Calculated properties

Pt2AgGa intermetallic in I4/mmm / GGA-PBEsol / atomic volume 15 A^3/atom
silver copper aluminum oxide (AgCuAl2O4) in P-6m2 / PET-OMAD-S (machine-learned potential) / atomic volume 10 A^3/atom